First-principles data

HSE predicts that La$_{2}$PdCu (P4/mmm) has an electronic density of states near the Fermi level (within about 0.2 eV) of 0.819 states/eV per atom, an avg. Fermi velocity v$_{F}$ of 4.851 10⁵ m/s, a G$_{Hill}$ of 17.30 GPa, a Young's modulus E in the Hill approximation of 47.37 GPa, an elastic stiffness c11 of 92.07 GPa and an elastic stiffness c12 of 45.44 GPa.

MACE-MPA-0 (machine-learned potential) predicts that CaMnCr$_{4}$Se$_{8}$ (F$\bar{4}$3m) has a volume of 23 Å^3/atom.

r²SCAN gives Ca3InO (Pm-3m) an enthalpy of formation of -1.6 eV/atom.

BEEF-vdW gives Zr$_{3}$PtSe$_{8}$ (P$\bar{3}$m1) a volume of 27 Å^3/atom.

LDA gives Li6H5F (C2/m) a CBM effective mass of 0.50 m_e.

HSE gives Be$_{2}$Hg$_{2}$STe$_{3}$ (Pmm2) a calculated band gap of 1.0 eV.

GGA-PBEsol gives Ti$_{2}$MnIr$_{2}$CuGa$_{2}$ (P$\bar{4}$m2) a B$_{0}$ of 217 GPa.

PET-MAD-S 1.6 (machine-learned potential) predicts that MgCuZn2 (I4/mmm) has an elastic stiffness c11 of 87.18 GPa, an elastic stiffness c12 of 97.56 GPa, an elastic stiffness c13 of 73.55 GPa, an elastic stiffness c33 of 98.00 GPa and an elastic stiffness c44 of 35.41 GPa.

PBEsol+SOC predicts that VRh$_{2}$Ir (P4/mmm) has an electronic density of states near the Fermi level (within about 0.2 eV) of 0.572 states/eV per atom and an avg. Fermi velocity v$_{F}$ of 4.703 10⁵ m/s.

optB88-vdW gives TiCu$_{4}$Al (Cmmm) a volume of 13 Å^3/atom.

HISS predicts that β-Ag$_{2}$CdI$_{4}$ (I$\bar{4}$2m) ((100) in-plane biaxial strain of -2.4%) has a calculated minimum direct energy gap of 3.348 eV, a strain-induced change in total energy of 2.121 meV per atom and a mean in-plane stress σ$_{∥}$ (positive = tensile) of -0.372 GPa.

r²SCAN predicts that Na$_{3}$Ba$_{3}$P$_{2}$Sb (P$\bar{6}$2m) (remark: without LO-TO splitting) has a maximum zone-center phonon frequency (no LO-TO splitting) of 199 cm-1.

r²SCAN gives Nb2VAlN2 (Imm2) a mass per unit volume of 6.447 g cm⁻³, a mean nearest-neighbour (NN) spacing of 2.004 angstrom, a lattice constant a of 4.099 angstrom, a b-axis length of 4.351 angstrom, a lattice parameter c of 8.427 angstrom and an avg. NN distance at the Nb site (3 neighbors) of 2.124 angstrom.

r²SCAN gives BaCdPH (P63mc) a harmonic average of the effective mass of holes over crystal directions of 0.365 m_e.

MACE-MPA-0 (machine-learned potential) predicts that Cu$_{4}$AlGaS$_{6}$ (Cm) has a v$_{t}$ (polycrystal) of 2.525 km s⁻¹ and a θ$_{D}$ from the mean sound velocity of 318.5 K.

PBEsol+DMFT predicts that Ni$_{2}$AuPb (Fm$\bar{3}$m) has a maximum dynamically screened moment of a d shell in the paramagnetic state of 0.089 μ_B, a largest unscreened (instantaneous) d-shell local moment of 0.955 μ_B and a mass enhancement factor of 1.474.

vdW-DF-cx gives InBiO$_{4}$ (Cmcm) a volume of 15 Å^3/atom.

r2SCAN-L predicts that Ta6TiVCo4 (Amm2) has a volume of 15 Å^3/atom.

GGA-PBEsol gives LaIrCo$_{2}$ (R$\bar{3}$m) (using the LaFeCo$_{2}$ cell parameters) a lowest optical phonon frequency at Γ (imaginary shown as negative) of 66.20 cm-1.

MACE-MPA-0 (machine-learned potential) gives Be$_{3}$Cd$_{2}$STe$_{4}$ (Cm) a G$_{Hill}$ of 22.00 GPa, a Young's modulus E in the Hill approximation of 57.37 GPa, a maximum phonon frequency at Γ (simulation cell) of 472.3 cm-1, a formation energy referenced to the Imm2 phases of Be$_{5}$STe$_{4}$ and Cd$_{5}$STe$_{4}$ of 72.77 meV per atom, a Poisson's ratio ν$_{H}$ in the Hill approximation of 0.304 and a polycrystalline longitudinal elastic wave velocity v$_{l}$ of 3.901 km s⁻¹.

MACE-MPA-0 (machine-learned potential) predicts that Ba$_{2}$AlTaO$_{6}$ (Fm$\bar{3}$m) has a volume of 13 Å^3/atom.

HSE gives InAl$_{3}$P$_{3}$Bi (P3m1) (P = 4.5 GPa) a volume of 23 Å^3/atom.

DD-PBE0 predicts that Ag$_{2}$InAlSeS$_{3}$ (P1) has a calculated band gap of 2.1 eV.

r²SCAN predicts that HfSnGe$_{2}$O$_{8}$ (C2/m) has a volume of 11 Å^3/atom.